Simulation summary

Compound & Symmetry & expt. & Theory & Result \\
\hline
Zr5Mn & Cmmm & - & r²SCAN & theoretical density 6.71 g/cm³; ΔE vs. competing phases 116 meV per atom; E_coh 5.20 eV per atom; density of states at the Fermi level 0.60 per eV per atom \\
WZ GaAs & - & GaAs (F-43m): cohesive energy = 3.372 eV per atom (atomization energy per formula unit); GaAs (zincblende, F-43m): density = 5.3 g/cm³ (300 K) & r²SCAN & theoretical density 5.28 g/cm³; ΔE vs. competing phases 11 meV per atom; E_coh 3.30 eV per atom \\
ZrTi15O32 & P-4m2 & - & r2SCANh & theoretical density 3.98 g/cm³; ΔE vs. competing phases 11 meV per atom \\
Sr2CaP2 & Cmc2_1 & - & r²SCAN & theoretical density 3.06 g/cm³; ΔE vs. competing phases 21 meV per atom; E_coh 3.78 eV per atom \\
RbNbOI4 & C2 & - & r²SCAN & theoretical density 4.57 g/cm³; ΔE vs. competing phases 14 meV per atom; E_coh 3.50 eV per atom \\
Rb2Ag2ZrSe4 & C222 & - & r2SCAN+rVV10 & theoretical density 4.97 g/cm³; ΔE vs. competing phases 0 meV per atom; E_coh 3.88 eV per atom \\
La4Ru2Cl & R-3m & - & r2SCAN+rVV10 & theoretical density 6.55 g/cm³; E_coh 5.28 eV per atom; density of states at the Fermi level 0.467 per eV per atom \\
Ga4TeSe3 & Cm & - & r²SCAN & theoretical density 4.87 g/cm³; ΔE vs. competing phases 12 meV per atom; E_coh 3.27 eV per atom \\
Ag2CdSnSe3S & P1 & - & r²SCAN & theoretical density 5.48 g/cm³; ΔE vs. competing phases -4 meV per atom; E_coh 3.00 eV per atom \\
SrMn(SeO3)2 & P2_1/c & - & r2SCAN+U & theoretical density 4.14 g/cm³; ΔE vs. competing phases -5 meV per atom \\
β-Cd(OH)2 & - & density = 4790 kg/m³ (trigonal, 288 K) & r2SCAN+rVV10 & theoretical density 5.01 g/cm³; ΔE vs. competing phases -21 meV per atom; E_coh 3.53 eV per atom \\
BaY2Se3 & P-3m1 & - & r2SCAN+rVV10 & theoretical density 5.69 g/cm³; ΔE vs. competing phases 10 meV per atom; E_coh 5.32 eV per atom; density of states at the Fermi level 0.39 per eV per atom \\
PrNi2Si2 & I4/mmm & - & r²SCAN & theoretical density 6.60 g/cm³; ΔE vs. competing phases -40 meV per atom; density of states at the Fermi level 0.63 per eV per atom \\
Ag2GaAlSe4 & I-4 & - & r²SCAN & theoretical density 5.27 g/cm³; ΔE vs. competing phases 1 meV per atom; E_coh 3.42 eV per atom \\
Na2HgO2 & I4/mmm & - & r²SCAN & theoretical density 6.06 g/cm³; ΔE vs. competing phases -143 meV per atom; E_coh 2.87 eV per atom \\
Co6Pd5 & P-1 & - & r²SCAN & theoretical density 10.24 g/cm³; ΔE vs. competing phases 73 meV per atom; E_coh 4.39 eV per atom; density of states at the Fermi level 0.75 per eV per atom \\